Simulation summary

At the rev-vdW-DF2 level, cleavage of NiCl2* into NiCl* + Cl* on a δ-Ni2Si(100) slab (cell axes b < a < c) terminated by Ni and pre-covered by 13.4 Si per nm² (1.05 nm² surface supercell) (remark: this method missed its lab check on clean surfaces' barriers; the surface itself rearranges; it may split as it lands; the saddle is mainly another motion than the bond's breaking) shows an activation barrier from the adsorbed reactant of 0.14 eV.
According to rev-vdW-DF2, the reaction CH3CH2I* → CH3CHI* + H* on Ru(0001) precovered with 1.9 chd per nm² (1.59 nm² cell, chd: 1,3-cyclohexadiene) (remark: this method missed its lab check on clean surfaces' barriers; only an estimate, as no saddle converged; further bonds break past the saddle; the top lies below the separated reactants or products) has an activation barrier from the adsorbed reactant of 0.64 eV.
According to optB88-vdW//rev-vdW-DF2, the reaction acac* → CH3CCHC(CH3)O* + O* on Al-terminated Ni2Al3(10-11) (acac: acetylacetonate) (remark: the same calculation in rev-vdW-DF2 missed its lab check) has an activation barrier from the adsorbed reactant of 0.17 eV.
At the rev-vdW-DF2 level, the elementary step CCHCCCHCHCC* + * → CCCHCHCC* + CHC* on Rh(100) (remark: this method missed its lab check; the barrier may be too low, as DFT didn't follow the whole path) shows an activation barrier from the adsorbed reactant of 1.05 eV.
According to optB88-vdW//rev-vdW-DF2, CH3C(CH2)NC(CH2)NC(CH2)CH3* → CH3C(CH)NC(CH2)NC(CH2)CH3* + H* on Al/Cu-terminated η2-CuAl(001) (axes b < c < a) (remark: the same calculation in rev-vdW-DF2 missed its lab check) has an activation barrier from the adsorbed reactant of 1.03 eV.
According to rev-vdW-DF2, SiH3Cl* → SiH3* + Cl* on NiSi2(111), Si-terminated, 1.7 PF3 nm⁻² precoverage (1.15 nm² surface supercell) (remark: this method missed its lab check on clean surfaces' barriers; only an estimate, as no saddle converged) has an activation barrier from the adsorbed reactant of 0.43 eV and an energy of the transition state less that on the clean surface, both relative to the gas of -0.14 eV.
At the rev-vdW-DF2 level, the surface reaction SiFI_ads → SiI_ads + F_ads on tetragonal MoSi2(110) terminated by both Mo and Si atoms (remark: this method missed its lab check; only an estimate, as no saddle converged) shows an activation barrier from the adsorbed reactant of 1.01 eV.
At the rev-vdW-DF2 level, the reaction Ir(EtCp)(chd)* → Ir(chd)* + (EtCp)* on Ir(111) precovered with 5.6 NH per nm² (1.61 nm² cell, chd: 1,3-cyclohexadiene) (remark: this method missed its lab check on clean surfaces' barriers; the layer rearranges into a lower form than its reference; counts from the reactant's rearranged layer; the top may be too high, as its layer is in a higher form than the reactant's; the search may have missed a lower arrangement of the layer; the path may rise further; only an estimate, as no saddle converged) shows an activation barrier from the adsorbed reactant of 1.51 eV.